Calculated properties

Pt2Pd2GeSi [Cm], Zn substituting for Si (next to 4 Pd and 4 Pt), 1 in 6 | GGA-PBEsol | density of states within about 0.4 eV of the Fermi energy: 0.362 states/eV per atom
(001) monoclinic HfSnO4 surface [P2_1/c], t_film = 8.0 Å | GGA-PBEsol | CBM depth below vacuum: 4.3 eV
GaAlN2 [P3m1], neutral Ga vacancy (site 1 of 2), 32-atom cell | GGA-PBE | total magnetic moment per cell: 2.99 Bohr magnetons | largest atomic spin magnetic moment: 0.249 Bohr magnetons
calcite-type GaBO3, neutral boron monovacancy (V_B), supercell size: 40 atoms | LAK | total magnetic moment per cell: 3 Bohr magnetons | largest atomic spin magnetic moment: 0.777 Bohr magnetons